Relaxed structures from a DFT study of Sb at the Σ7 (21-30)[0001] symmetric tilt grain boundary in hcp Ru

They can include metastable forms and reference structures, such as a clean host or a free molecule. Learned potentials proposed many of the starting structures, and made any amorphous part.

A periodic cell (Ru107Sb), relaxed in r2SCAN with the first 16 atoms held:
108
Lattice="4.2623 7.1544 0 -4.2623 7.1544 0 0 0 24.4834" pbc="T T T"
Ru 1.066 2.713 0.559
Ru -1.065 4.311 0.594
Ru 1.066 9.867 0.559
Ru -1.065 11.465 0.594
Ru -3.196 7.284 0.99
Ru 1.066 7.285 0.99
Ru -1.065 8.839 1.774
Ru 3.197 8.84 1.774
Ru 1.066 2.329 22.514
Ru 1.066 9.484 22.514
Ru -1.065 6.449 23.426
Ru 3.197 6.448 23.426
Ru 1.066 4.989 23.677
Ru 1.066 12.144 23.677
Ru -1.065 8.812 23.876
Ru 3.197 8.812 23.876
Ru 1.066 4.826 2.063
Ru 1.066 11.98 2.063
Ru -1.066 6.312 2.332
Ru 3.197 6.313 2.332
Ru 1.066 2.264 3.126
Ru 1.066 9.418 3.127
Ru -1.065 3.807 3.295
Ru -1.065 10.962 3.295
Ru -3.196 6.878 3.824
Ru 1.066 6.879 3.823
Ru -1.065 8.401 4.29
Ru 3.197 8.401 4.29
Ru 1.066 4.336 4.766
Ru 1.066 11.49 4.766
Ru -1.065 5.876 5.032
Ru 3.197 5.876 5.032
Ru -3.196 8.939 5.73
Ru 1.066 8.938 5.731
Ru -1.065 3.316 5.978
Ru -1.065 10.471 5.978
Ru -3.196 6.402 6.513
Ru 1.066 6.402 6.513
Ru -1.065 7.928 6.903
Ru 3.197 7.928 6.903
Ru 1.066 3.858 7.43
Ru 1.066 11.011 7.437
Ru -1.065 5.389 7.682
Ru 3.197 5.389 7.682
Ru -3.196 8.458 8.385
Ru 1.066 8.456 8.391
Ru -1.063 2.844 8.653
Ru -1.067 9.998 8.653
Ru -3.196 5.93 9.12
Ru 1.066 5.921 9.128
Ru -1.064 7.451 9.597
Ru 3.196 7.45 9.597
Ru 1.066 3.378 10.118
Ru 1.066 10.528 10.113
Ru -1.069 4.916 10.29
Ru -1.061 12.069 10.289
Ru -3.196 8.033 11.093
Ru 1.066 8.021 11.095
Ru -1.066 2.356 11.338
Ru -1.065 9.511 11.338
Ru -3.197 5.512 11.632
Ru 1.066 5.486 11.626
Ru -1.11 7.1 12.461
Ru 3.243 7.103 12.465
Ru 1.066 2.875 12.808
Ru 1.066 10.037 12.816
Ru -1.154 4.472 12.853
Ru -0.978 11.627 12.852
Ru -3.197 5.539 14.044
Sb 1.065 5.482 14.081
Ru -1.061 2.236 14.241
Ru -1.069 9.391 14.241
Ru -3.195 7.922 14.454
Ru 1.065 7.994 14.465
Ru -1.139 4.822 15.421
Ru -0.992 11.976 15.42
Ru 1.065 10.422 15.535
Ru 1.065 3.209 15.553
Ru -1.079 7.403 16.107
Ru 3.211 7.402 16.105
Ru -3.197 5.905 16.578
Ru 1.067 5.921 16.592
Ru -1.071 2.804 17.023
Ru -1.059 9.958 17.023
Ru -3.197 8.44 17.279
Ru 1.066 8.434 17.265
Ru -1.068 5.396 18.011
Ru 3.2 5.396 18.012
Ru 1.066 3.854 18.218
Ru 1.066 11.015 18.238
Ru -1.064 7.924 18.749
Ru 3.195 7.924 18.749
Ru -3.196 6.409 19.189
Ru 1.066 6.405 19.178
Ru -1.064 3.333 19.688
Ru -1.067 10.487 19.687
Ru 1.066 1.795 19.911
Ru 1.066 8.951 19.91
Ru -1.064 5.889 20.657
Ru 3.196 5.889 20.657
Ru 1.066 4.364 20.921
Ru 1.066 11.516 20.92
Ru -1.065 8.454 21.353
Ru 3.198 8.454 21.353
Ru -3.196 6.945 21.803
Ru 1.066 6.943 21.804
Ru -1.065 3.893 22.406
Ru -1.066 11.047 22.406

A slab (Ru107Sb, net moment 6.7 μB), relaxed in r2SCAN with the first 16 atoms held:
108
Lattice="4.2623 7.1544 0 -4.2623 7.1544 0 0 0 36.46" pbc="T T F"
Ru 1.067 2.347 16.278
Ru 1.067 9.502 16.278
Ru -1.064 6.462 17.182
Ru 3.198 6.462 17.182
Ru 1.067 4.999 17.436
Ru 1.067 12.153 17.436
Ru -1.064 8.826 17.639
Ru 3.198 8.826 17.639
Ru 1.067 2.718 18.807
Ru -1.064 4.32 18.838
Ru 1.067 9.873 18.807
Ru -1.064 11.473 18.838
Ru -3.195 7.293 19.244
Ru 1.067 7.293 19.244
Ru -1.064 8.841 20.022
Ru 3.198 8.842 20.022
Ru -1.064 4.442 6.503
Ru -1.064 11.597 6.503
Ru 1.067 2.882 6.757
Ru 1.067 10.036 6.757
Ru -1.064 6.93 7.323
Ru 3.198 6.93 7.323
Ru -3.195 5.443 7.581
Ru 1.067 5.443 7.581
Ru -1.064 2.341 8.143
Ru -1.064 9.495 8.143
Ru -3.195 8.003 8.433
Ru 1.067 8.003 8.433
Ru -1.064 4.934 9.028
Ru -1.064 12.088 9.028
Ru 1.067 3.41 9.304
Ru 1.067 10.564 9.304
Ru -1.064 7.469 9.899
Ru 3.198 7.469 9.899
Ru -3.195 5.951 10.221
Ru 1.067 5.951 10.222
Ru -1.064 2.875 10.799
Ru -1.064 10.029 10.799
Ru -3.195 8.494 11.066
Ru 1.067 8.494 11.066
Ru -1.064 5.438 11.724
Ru 3.198 5.438 11.724
Ru 1.067 3.908 11.991
Ru 1.067 11.062 11.991
Ru -1.064 7.978 12.538
Ru 3.198 7.978 12.538
Ru -3.195 6.454 12.911
Ru 1.067 6.455 12.911
Ru -1.064 3.386 13.449
Ru -1.064 10.541 13.449
Ru 1.067 1.853 13.683
Ru 1.067 9.008 13.683
Ru -1.064 5.928 14.39
Ru 3.198 5.928 14.39
Ru 1.067 4.403 14.684
Ru 1.067 11.557 14.684
Ru -1.064 8.488 15.116
Ru 3.198 8.488 15.116
Ru -3.195 6.971 15.553
Ru 1.067 6.971 15.552
Ru -1.064 3.915 16.168
Ru -1.064 11.07 16.168
Ru 1.067 4.815 20.319
Ru 1.067 11.97 20.316
Ru -1.064 6.303 20.599
Ru 3.198 6.303 20.599
Ru 1.067 2.236 21.375
Ru 1.067 9.39 21.375
Ru -1.064 3.786 21.546
Ru -1.064 10.94 21.546
Ru -3.196 6.848 22.098
Ru 1.067 6.845 22.101
Ru -1.064 8.362 22.534
Ru 3.198 8.362 22.534
Ru 1.067 4.294 23.024
Ru 1.067 11.449 23.025
Ru -1.06 5.832 23.303
Ru 3.194 5.832 23.303
Ru -3.196 8.879 23.974
Ru 1.067 8.883 23.974
Ru -1.061 3.267 24.226
Ru -1.068 10.422 24.226
Ru -3.196 6.332 24.779
Ru 1.067 6.337 24.793
Ru -1.064 7.86 25.146
Ru 3.198 7.86 25.146
Ru 1.067 3.785 25.709
Ru 1.067 10.945 25.689
Ru -1.059 5.314 25.977
Ru -1.069 12.468 25.977
Ru -3.196 8.404 26.618
Ru 1.067 8.387 26.632
Ru -1.062 2.773 26.905
Ru -1.067 9.927 26.905
Ru -3.196 5.844 27.424
Ru 1.067 5.86 27.449
Ru -1.075 7.344 27.777
Ru 3.209 7.344 27.777
Ru 1.067 3.277 28.342
Ru 1.067 10.427 28.337
Ru -1.12 4.783 28.618
Ru -1.009 11.937 28.618
Ru -3.195 7.749 29.209
Ru 1.067 7.891 29.197
Ru -1.055 2.202 29.435
Ru -1.074 9.357 29.435
Ru -3.196 5.482 29.96
Sb 1.066 5.356 30.182

A slab (Ru108Sb, net moment 4.6 μB), relaxed in r2SCAN with the first 16 atoms held:
109
Lattice="4.2623 7.1544 0 -4.2623 7.1544 0 0 0 36.46" pbc="T T F"
Ru 1.067 2.347 16.278
Ru 1.067 9.502 16.278
Ru -1.064 6.462 17.182
Ru 3.198 6.462 17.182
Ru 1.067 4.999 17.436
Ru 1.067 12.153 17.436
Ru -1.064 8.826 17.639
Ru 3.198 8.826 17.639
Ru 1.067 2.718 18.807
Ru -1.064 4.32 18.838
Ru 1.067 9.873 18.807
Ru -1.064 11.473 18.838
Ru -3.195 7.293 19.244
Ru 1.067 7.293 19.244
Ru -1.064 8.841 20.022
Ru 3.198 8.842 20.022
Sb -1.064 8.993 5.492
Ru -1.064 4.438 6.496
Ru -1.064 11.632 6.484
Ru 1.021 2.926 6.742
Ru 1.112 10.081 6.742
Ru -1.064 6.916 7.268
Ru 3.198 6.931 7.316
Ru -3.189 5.451 7.579
Ru 1.06 5.451 7.579
Ru -1.064 2.342 8.161
Ru -1.064 9.498 8.172
Ru -3.203 8.003 8.431
Ru 1.074 8.003 8.431
Ru -1.064 4.906 9.04
Ru -1.064 12.085 9.018
Ru 1.072 3.401 9.309
Ru 1.062 10.556 9.309
Ru -1.064 7.47 9.883
Ru 3.198 7.47 9.896
Ru -3.19 5.947 10.213
Ru 1.062 5.947 10.213
Ru -1.064 2.877 10.802
Ru -1.064 10.035 10.81
Ru -3.194 8.49 11.061
Ru 1.065 8.49 11.061
Ru -1.064 5.439 11.721
Ru 3.198 5.439 11.723
Ru 1.069 3.91 11.994
Ru 1.064 11.064 11.994
Ru -1.064 7.977 12.534
Ru 3.198 7.977 12.535
Ru -3.196 6.454 12.911
Ru 1.067 6.454 12.911
Ru -1.064 3.385 13.449
Ru -1.064 10.541 13.453
Ru 1.067 1.851 13.682
Ru 1.066 9.006 13.682
Ru -1.064 5.928 14.392
Ru 3.198 5.928 14.391
Ru 1.066 4.402 14.682
Ru 1.068 11.557 14.682
Ru -1.064 8.488 15.115
Ru 3.198 8.489 15.115
Ru -3.196 6.97 15.55
Ru 1.067 6.97 15.55
Ru -1.064 3.916 16.169
Ru -1.064 11.071 16.168
Ru 1.067 4.814 20.316
Ru 1.067 11.969 20.316
Ru -1.064 6.302 20.596
Ru 3.198 6.302 20.596
Ru 1.067 2.236 21.374
Ru 1.067 9.39 21.374
Ru -1.064 3.785 21.547
Ru -1.064 10.939 21.547
Ru -3.195 6.845 22.091
Ru 1.067 6.845 22.091
Ru -1.064 8.362 22.531
Ru 3.198 8.363 22.531
Ru 1.067 4.296 23.026
Ru 1.067 11.45 23.026
Ru -1.064 5.835 23.305
Ru 3.198 5.835 23.305
Ru -3.195 8.877 23.977
Ru 1.067 8.877 23.977
Ru -1.064 3.266 24.227
Ru -1.064 10.42 24.227
Ru -3.195 6.339 24.78
Ru 1.067 6.339 24.78
Ru -1.064 7.86 25.15
Ru 3.198 7.86 25.15
Ru 1.067 3.784 25.695
Ru 1.067 10.938 25.695
Ru -1.064 5.309 25.962
Ru -1.064 12.464 25.962
Ru -3.195 8.409 26.614
Ru 1.067 8.409 26.614
Ru -1.064 2.785 26.909
Ru -1.064 9.939 26.909
Ru -3.195 5.826 27.438
Ru 1.067 5.826 27.438
Ru -1.064 7.34 27.795
Ru 3.198 7.34 27.794
Ru 1.067 3.287 28.35
Ru 1.067 10.441 28.35
Ru -1.064 4.813 28.642
Ru -1.064 11.968 28.644
Ru -3.196 7.732 29.194
Ru 1.067 7.732 29.194
Ru -1.064 2.22 29.444
Ru -1.064 9.374 29.444
Ru -3.194 5.501 29.959
Ru 1.066 5.501 29.959

A slab (Ru107Sb, net moment 3.9 μB), relaxed in r2SCAN with the first 16 atoms held:
108
Lattice="4.2623 7.1544 0 -4.2623 7.1544 0 0 0 36.46" pbc="T T F"
Ru 1.067 2.347 16.278
Ru 1.067 9.502 16.278
Ru -1.064 6.462 17.182
Ru 3.198 6.462 17.182
Ru 1.067 4.999 17.436
Ru 1.067 12.153 17.436
Ru -1.064 8.826 17.639
Ru 3.198 8.826 17.639
Ru 1.067 2.718 18.807
Ru -1.064 4.32 18.838
Ru 1.067 9.873 18.807
Ru -1.064 11.473 18.838
Ru -3.195 7.293 19.244
Ru 1.067 7.293 19.244
Ru -1.064 8.841 20.022
Ru 3.198 8.842 20.022
Sb -1.064 11.586 6.203
Ru -1.064 4.467 6.501
Ru 1.01 2.855 6.757
Ru 1.125 10.009 6.757
Ru -1.064 6.939 7.318
Ru 3.198 7.019 7.294
Ru -3.171 5.432 7.591
Ru 1.042 5.432 7.591
Ru -1.064 2.326 8.167
Ru -1.064 9.486 8.163
Ru -3.191 8.008 8.436
Ru 1.062 8.008 8.436
Ru -1.064 4.938 9.033
Ru -1.064 12.082 9.06
Ru 1.059 3.412 9.309
Ru 1.075 10.566 9.309
Ru -1.064 7.481 9.893
Ru 3.198 7.46 9.88
Ru -3.197 5.943 10.209
Ru 1.069 5.943 10.209
Ru -1.064 2.883 10.803
Ru -1.064 10.029 10.783
Ru -3.2 8.493 11.069
Ru 1.071 8.493 11.069
Ru -1.064 5.439 11.719
Ru 3.198 5.438 11.707
Ru 1.068 3.905 11.992
Ru 1.066 11.059 11.992
Ru -1.064 7.976 12.537
Ru 3.198 7.978 12.541
Ru -3.199 6.455 12.906
Ru 1.07 6.455 12.906
Ru -1.064 3.384 13.45
Ru -1.064 10.542 13.453
Ru 1.069 1.852 13.683
Ru 1.065 9.007 13.683
Ru -1.064 5.93 14.386
Ru 3.198 5.927 14.384
Ru 1.067 4.403 14.681
Ru 1.067 11.558 14.681
Ru -1.064 8.49 15.116
Ru 3.198 8.492 15.114
Ru -3.196 6.97 15.55
Ru 1.067 6.97 15.55
Ru -1.064 3.916 16.166
Ru -1.064 11.071 16.164
Ru 1.067 4.814 20.316
Ru 1.067 11.969 20.316
Ru -1.064 6.302 20.596
Ru 3.198 6.302 20.596
Ru 1.067 2.236 21.374
Ru 1.067 9.39 21.374
Ru -1.064 3.785 21.547
Ru -1.064 10.939 21.547
Ru -3.195 6.845 22.091
Ru 1.067 6.845 22.091
Ru -1.064 8.362 22.531
Ru 3.198 8.362 22.53
Ru 1.067 4.296 23.026
Ru 1.067 11.45 23.026
Ru -1.064 5.835 23.304
Ru 3.198 5.835 23.304
Ru -3.195 8.877 23.977
Ru 1.067 8.877 23.977
Ru -1.064 3.266 24.227
Ru -1.064 10.42 24.227
Ru -3.195 6.338 24.779
Ru 1.067 6.338 24.779
Ru -1.064 7.86 25.15
Ru 3.198 7.86 25.15
Ru 1.067 3.783 25.695
Ru 1.067 10.938 25.695
Ru -1.064 5.309 25.961
Ru -1.064 12.464 25.961
Ru -3.195 8.409 26.614
Ru 1.067 8.409 26.614
Ru -1.064 2.785 26.908
Ru -1.064 9.939 26.908
Ru -3.195 5.825 27.438
Ru 1.067 5.825 27.438
Ru -1.064 7.34 27.794
Ru 3.198 7.34 27.794
Ru 1.067 3.287 28.35
Ru 1.067 10.441 28.35
Ru -1.064 4.813 28.642
Ru -1.064 11.967 28.643
Ru -3.196 7.731 29.193
Ru 1.067 7.731 29.193
Ru -1.064 2.219 29.443
Ru -1.064 9.374 29.443
Ru -3.195 5.501 29.959
Ru 1.067 5.501 29.959

A slab (Ru107Sb, net moment 7.6 μB), relaxed in r2SCAN with the first 16 atoms held:
108
Lattice="4.2623 7.1544 0 -4.2623 7.1544 0 0 0 36.46" pbc="T T F"
Ru 1.067 2.347 16.278
Ru 1.067 9.502 16.278
Ru -1.064 6.462 17.182
Ru 3.198 6.462 17.182
Ru 1.067 4.999 17.436
Ru 1.067 12.153 17.436
Ru -1.064 8.826 17.639
Ru 3.198 8.826 17.639
Ru 1.067 2.718 18.807
Ru -1.064 4.32 18.838
Ru 1.067 9.873 18.807
Ru -1.064 11.473 18.838
Ru -3.195 7.293 19.244
Ru 1.067 7.293 19.244
Ru -1.064 8.841 20.022
Ru 3.198 8.842 20.022
Ru -1.064 4.444 6.488
Ru -1.064 11.554 6.499
Ru 1.102 2.909 6.752
Ru 1.032 10.064 6.752
Sb 3.198 7.13 6.883
Ru -1.064 6.926 7.316
Ru -3.179 5.451 7.6
Ru 1.051 5.45 7.6
Ru -1.064 2.389 8.138
Ru -1.064 9.49 8.142
Ru -3.175 7.992 8.426
Ru 1.047 7.992 8.426
Ru -1.064 4.919 9.026
Ru -1.064 12.088 9.067
Ru 1.074 3.411 9.303
Ru 1.06 10.566 9.303
Ru -1.064 7.471 9.907
Ru 3.198 7.463 9.935
Ru -3.187 5.949 10.229
Ru 1.058 5.949 10.229
Ru -1.064 2.877 10.786
Ru -1.064 10.053 10.786
Ru -3.192 8.5 11.063
Ru 1.064 8.5 11.063
Ru -1.064 5.446 11.723
Ru 3.198 5.437 11.718
Ru 1.062 3.911 11.992
Ru 1.071 11.065 11.992
Ru -1.064 7.98 12.537
Ru 3.198 7.983 12.521
Ru -3.196 6.454 12.912
Ru 1.067 6.454 12.912
Ru -1.064 3.386 13.454
Ru -1.064 10.538 13.451
Ru 1.065 1.851 13.68
Ru 1.069 9.006 13.68
Ru -1.064 5.929 14.391
Ru 3.198 5.929 14.398
Ru 1.068 4.404 14.683
Ru 1.066 11.559 14.683
Ru -1.064 8.494 15.116
Ru 3.198 8.488 15.113
Ru -3.194 6.972 15.552
Ru 1.065 6.972 15.552
Ru -1.064 3.918 16.164
Ru -1.064 11.07 16.164
Ru 1.067 4.814 20.317
Ru 1.067 11.969 20.317
Ru -1.064 6.302 20.596
Ru 3.198 6.302 20.596
Ru 1.067 2.235 21.374
Ru 1.067 9.39 21.374
Ru -1.064 3.785 21.547
Ru -1.064 10.939 21.547
Ru -3.195 6.845 22.092
Ru 1.067 6.845 22.092
Ru -1.064 8.363 22.531
Ru 3.198 8.362 22.531
Ru 1.067 4.296 23.026
Ru 1.067 11.45 23.026
Ru -1.064 5.835 23.305
Ru 3.198 5.835 23.305
Ru -3.195 8.877 23.978
Ru 1.067 8.877 23.978
Ru -1.064 3.266 24.227
Ru -1.064 10.42 24.227
Ru -3.195 6.339 24.78
Ru 1.067 6.338 24.78
Ru -1.064 7.86 25.15
Ru 3.198 7.86 25.15
Ru 1.068 3.784 25.695
Ru 1.067 10.938 25.695
Ru -1.064 5.309 25.962
Ru -1.064 12.464 25.962
Ru -3.195 8.409 26.614
Ru 1.067 8.409 26.614
Ru -1.064 2.785 26.909
Ru -1.064 9.94 26.909
Ru -3.195 5.826 27.438
Ru 1.067 5.826 27.438
Ru -1.064 7.34 27.795
Ru 3.199 7.34 27.794
Ru 1.067 3.287 28.35
Ru 1.067 10.441 28.351
Ru -1.064 4.813 28.642
Ru -1.063 11.968 28.643
Ru -3.195 7.732 29.194
Ru 1.068 7.732 29.193
Ru -1.063 2.22 29.444
Ru -1.065 9.374 29.444
Ru -3.195 5.501 29.959
Ru 1.068 5.501 29.959
